Simulation summary

pristine Ru(0001), O atom (bonded to C, and to Ru of the surface; one of 3 alike) of intact adsorbed W(CO)6, coverage 0.99 per nm² by RPBE ΔSCF on r²SCAN+rVV10 geometries (remark: its lab check passed, but had no case like this; at best metastable, as a reacted form is lower) -> binding energy of the O 1s photoemission line (zero at the Fermi level, calibrated using one measured line) 530.82 eV